Calculated properties

DFT-HSE06 gives TaSnSe2 (P-6m2, no. 187) (uniaxial [1-100] strain of -0.75%) (remark: without LO-TO splitting) a maximum zone-center phonon frequency (no LO-TO splitting) of 291 1/cm. PET-OMat-S (machine-learned potential) gives B2 IrAl (Pm-3m) (-1.5% uniaxial strain along [001]) (remark: without LO-TO splitting) a maximum zone-center phonon frequency (no LO-TO splitting) of 283 1/cm. DFT-PBEsol gives ordered CuScS0.5Te1.5 (C2, no. 5) (remark: without LO-TO splitting) a maximum zone-center phonon frequency (no LO-TO splitting) of 380 1/cm. DFT-HSE06 gives BeSiAs2 (Pna21, no. 33) (remark: without LO-TO splitting) a maximum zone-center phonon frequency (no LO-TO splitting) of 546 1/cm. DFT-r2SCAN predicts that BAl6P6As (R3m, no. 160) (remark: without LO-TO splitting) has a maximum zone-center phonon frequency (no LO-TO splitting) of 710 1/cm. DFT-r2SCAN predicts that NiF3 (Pm-3m) (on the lattice of TiF3) (remark: without LO-TO splitting) has a maximum zone-center phonon frequency (no LO-TO splitting) of 334 1/cm. DFT (LDA) gives L12 Pt3Ag (+2.4% biaxial (001) strain at constant perpendicular cell length) (remark: without LO-TO splitting) a maximum zone-center phonon frequency (no LO-TO splitting) of 194 1/cm. MACE-MPA-0 (machine-learned potential) predicts that RbCaSbI6 (P312, no. 149) (remark: without LO-TO splitting) has a maximum zone-center phonon frequency (no LO-TO splitting) of 179 1/cm. GAM gives AgAuIn2S4 (I-4) (remark: without LO-TO splitting) a maximum zone-center phonon frequency (no LO-TO splitting) of 296 1/cm. DFT-r2SCAN gives Zr3AgZn2 (P4/mmm, no. 123) (biaxially strained by +0.8% in the (001) plane) (remark: without LO-TO splitting) a maximum zone-center phonon frequency (no LO-TO splitting) of 182 1/cm. DFT-PBEsol gives Hg2SiTe4 (I-42m, no. 121) (remark: without LO-TO splitting) a maximum zone-center phonon frequency (no LO-TO splitting) of 354 1/cm. PET-OMat-S (machine-learned potential) gives ordered Ca2AuSb0.5P0.5 (P2/m, no. 10) (remark: without LO-TO splitting) a maximum zone-center phonon frequency (no LO-TO splitting) of 225 1/cm. MACE-MPA-0+D3(BJ) (machine-learned potential) gives cesium lead tribromide (R-3c, no. 167) (+3% biaxial (0001) strain at constant perpendicular cell length) (remark: without LO-TO splitting) a maximum zone-center phonon frequency (no LO-TO splitting) of 142 1/cm. DFT-r2SCAN predicts that Ti5Pb (Cmmm, no. 65) (remark: without LO-TO splitting) has a maximum zone-center phonon frequency (no LO-TO splitting) of 282 1/cm. rVV10 gives germanium(II) sulfide (R-3m, no. 166) (remark: without LO-TO splitting) a maximum zone-center phonon frequency (no LO-TO splitting) of 328 1/cm. DFT-r2SCAN gives tetragonal yttrium disilicide (uniaxial [100] strain of -1.5%) (remark: without LO-TO splitting) a maximum zone-center phonon frequency (no LO-TO splitting) of 428 1/cm. DFT-PBEsol gives InGa2Sb3 (I-4m2, no. 119) (under 1 GPa) (remark: without LO-TO splitting) a maximum zone-center phonon frequency (no LO-TO splitting) of 214 1/cm. BEEF-vdW predicts that Sr2AsCl (R-3m, no. 166) (remark: without LO-TO splitting) has a maximum zone-center phonon frequency (no LO-TO splitting) of 163 1/cm. DFT-r2SCAN gives ordered Sc0.6Ga0.4N (R-3m, no. 166) (remark: without LO-TO splitting) a maximum zone-center phonon frequency (no LO-TO splitting) of 689 1/cm. DFT-r2SCAN predicts that B3N2As (P3m1, no. 156) (remark: without LO-TO splitting) has a maximum zone-center phonon frequency (no LO-TO splitting) of 1045 1/cm. DFT-r2SCAN gives Ba2Te2SeS (P1) (+2.4% biaxial strain in the (001) plane, other dimensions held) (remark: without LO-TO splitting) a maximum zone-center phonon frequency (no LO-TO splitting) of 294 1/cm. DFT-r2SCAN gives ordered Ta0.5Nb0.5Co2Al3 (I4/mmm, no. 139) (biaxially strained by -1% in the (100) plane) (remark: without LO-TO splitting) a maximum zone-center phonon frequency (no LO-TO splitting) of 417 1/cm. N12 gives CoAlSi (F-43m) (remark: without LO-TO splitting) a maximum zone-center phonon frequency (no LO-TO splitting) of 340 1/cm. PET-OMat-S (machine-learned potential) predicts that ordered Cs0.5K0.5NaTe (P4mm, no. 99) (biaxially strained by -1.2% in the (110) plane) (remark: without LO-TO splitting) has a maximum zone-center phonon frequency (no LO-TO splitting) of 173 1/cm. DFT-r2SCAN predicts that NbAu4 (I4/m, no. 87) (remark: without LO-TO splitting) has a maximum zone-center phonon frequency (no LO-TO splitting) of 158 1/cm. DFT-r2SCAN gives stannite-type Cu2CdSiTe4 (uniaxial [100] strain of -3%) (remark: without LO-TO splitting) a maximum zone-center phonon frequency (no LO-TO splitting) of 354 1/cm. DFT-r2SCAN gives Al4NPAs2 (P-4m2, no. 115) (remark: without LO-TO splitting) a maximum zone-center phonon frequency (no LO-TO splitting) of 528 1/cm. DFT-HSE06 gives Ru5Ge (P2/m, no. 10) (uniaxial [010] strain of +2%) (remark: without LO-TO splitting) a maximum zone-center phonon frequency (no LO-TO splitting) of 271 1/cm. LDA+SOC gives MgSc2GeO6 (P-3m1, no. 164) (biaxially strained by +1.6% in the (0001) plane) (remark: without LO-TO splitting) a maximum zone-center phonon frequency (no LO-TO splitting) of 796 1/cm. DFT-PBEsol gives Y6MoO12 (R-3) (+3% uniaxial strain along [11-20], other dimensions held) (remark: without LO-TO splitting) a maximum zone-center phonon frequency (no LO-TO splitting) of 734 1/cm. AM05 predicts that ordered In0.25Al0.75Sb (Cm, no. 8) (remark: without LO-TO splitting) has a maximum zone-center phonon frequency (no LO-TO splitting) of 316 1/cm. r2SCAN+D3(BJ) gives Bi2Te3-type diindium tritelluride (R-3m, no. 166) (uniaxial [0001] strain of -1.2%) (remark: without LO-TO splitting) a maximum zone-center phonon frequency (no LO-TO splitting) of 154 1/cm.